Calculated properties

* face-centered cubic Ir, -0.75% biaxial strain in the (111) plane: LDA density of states within about 0.2 eV of the Fermi energy 0.868 states/eV per atom, ⟨vF⟩ 8.258 10⁵ m/s, elastic strain energy 4.452 meV/atom, ⟨σ∥⟩ (tension positive) -6.850 GPa
* Zr2PtNiSi4 (Pm, No. 6), on the lattice of Ti2PtNiSi4: LDA density of states within about 0.2 eV of the Fermi energy 0.295 states/eV per atom
* TiFe (Pm-3m), +3.6% biaxial strain in the (001) plane, other dimensions held: PBEsol (remark: doubtful) density of states within about 0.2 eV of the Fermi energy 0.332 states/eV per atom
* PtPdGeSi (Pm), +1.6% uniaxial strain along [100]: r2SCAN density of states within about 0.2 eV of the Fermi energy 0.268 states/eV per atom, elastic strain energy 1.774 meV/atom, stress along the uniaxial loading direction (positive for tension) 2.355 GPa